Simulation summary

With optB88-vdW on rev-vdW-DF2 geometries, we obtain for an ordered monolayer of the phosphonic acid C11H25O3P (R-PO(OH)2 → RPO3H* + ½ H2, R = undecyl) on pristine (0001) facet of Ru (surface density 4.54 molecules per nm², 2 in each cell) (remark: not checked against measurements; noisy by about 0.05 eV) a work function of the uncoated surface of 5.32 eV.
Calculations on an ordered monolayer of the thiol C7H8S (R-SH → RS* + ½ H2, R = benzyl) on pristine (111) facet of Au (surface density 3.43 molecules per nm², 1 in each cell) with rev-vdW-DF2 (remark: not checked against measurements; without the herringbone reconstruction) yield a work function of the uncoated surface of 5.46 eV.
Calculations on an ordered monolayer of the phosphonic acid C8H19O3P (R-PO(OH)2 → RPO3* + H2, R = octyl) on pristine (110) facet of Mo (surface density 4.77 molecules per nm², 1 in each cell) with optB88-vdW on rev-vdW-DF2 geometries (remark: not checked against measurements; noisy by about 0.05 eV) yield a work function of the uncoated surface of 4.85 eV.
With optB88-vdW on rev-vdW-DF2 geometries, we obtain for an ordered monolayer of the thiol C10H5F17S (R-SH → RS* + ½ H2, R = 1H,1H,2H,2H-perfluorodecyl) on pristine (100) facet of Cu (surface density 3.16 molecules per nm², 1 in each cell) (remark: not checked against measurements; noisy by about 0.05 eV) a work function of the uncoated surface of 4.85 eV.
Calculations on an ordered monolayer of the carboxylic acid C13H26O2 (R-COOH → RCOO* + ½ H2, R = dodecyl) on pristine (110) facet of W (surface density 3.54 molecules per nm², 1 in each cell) with BEEF-vdW on rev-vdW-DF2 geometries (remark: not checked against measurements) yield a work function of the uncoated surface of 5.06 eV.
Calculations on an ordered monolayer of the thiol C12H26S (R-SH → RS* + ½ H2, R = dodecyl) on pristine (111) facet of Rh (surface density 4.02 molecules per nm², 1 in each cell) with optB88-vdW on rev-vdW-DF2 geometries (remark: not checked against measurements; noisy by about 0.05 eV) yield a work function of the uncoated surface of 5.46 eV.
With rev-vdW-DF2, we obtain for an ordered monolayer of the thiol C12H26S (R-SH → RS* + ½ H2, R = dodecyl) on pristine (111) facet of Ir (surface density 3.93 molecules per nm², 1 in each cell) (remark: not checked against measurements) a work function of the uncoated surface of 5.78 eV.
Calculations on an ordered monolayer of the carboxylic acid C19H38O2 (R-COOH → RCOO* + ½ H2, R = octadecyl) on pristine (110) facet of Ta (surface density 5.21 molecules per nm², 2 in each cell) with rev-vdW-DF2 (remark: not checked against measurements) yield a work function of the uncoated surface of 5.04 eV.
With optB88-vdW on rev-vdW-DF2 geometries, we obtain for an ordered monolayer of the phosphonic acid C12H27O3P (R-PO(OH)2 → RPO3H* + ½ H2, R = dodecyl) on pristine (111) facet of Ag (surface density 3.47 molecules per nm², 1 in each cell) (remark: not checked against measurements; noisy by about 0.05 eV) a work function of the uncoated surface of 4.82 eV.
Calculations on an ordered monolayer of the phosphonic acid C4H11O3P (R-PO(OH)2 → RPO3* + H2, R = butyl) on bare Co(0001) (4.76 molecules per nm², 1 per cell) with optB88-vdW on rev-vdW-DF2 geometries (remark: not checked against measurements; noisy by about 0.05 eV) yield a work function of the uncoated surface of 5.24 eV.
Calculations on an ordered monolayer of the carboxylic acid C11H5F17O2 (R-COOH → RCOO* + ½ H2, R = 1H,1H,2H,2H-perfluorodecyl) on clean TiN(100) surface (surface density 3.74 molecules per nm², 2 in each cell) with optB88-vdW on rev-vdW-DF2 geometries (remark: not checked against measurements; noisy by about 0.05 eV) yield a work function of the uncoated surface of 3.20 eV.